{"compound": "PdSe2 (palladium diselenide)", "space_group": "Pbca", "system": "-1% [100] uniaxial strain", "method": "PBEsol", "maximum first-shell Pd–neighbour separation r_max [Å]": 2.584, "strain averaged over the two transverse directions [%]": 0.445}
{"compound": "Ti3WPd2", "space_group": "Cmmm", "method": "r2SCAN", "maximum first-shell Pd–neighbour separation r_max [Å]": 3.215}